We ran mBEEF on Fe<sub>10</sub>Si in C2/m, No. 12 (spin-unpolarized) (remark: doubtful: the cells may differ in a second way, such as a distortion that only some of them made, so their differences needn't come from the stated change) and found that its DOS near E<sub>F</sub> (about ±0.4 eV) is 1.350 states/eV per atom. We ran optB86b-vdW on Sn<sub>2</sub>VMo<sub>2</sub>Te<sub>10</sub> in P-3m1, No. 164 and found that its DOS near E<sub>F</sub> (about ±0.4 eV) is 0.875 states/eV per atom, its spin polarization around the Fermi energy is 15.57 % and its largest atomic spin magnetic moment is 1.538 μ_B.